Calculated properties

Ru4ZnAl2Sn (space group P4/mmm), (111) surface
functional: r²SCAN+rVV10
E_vac − EF: 4.54 eV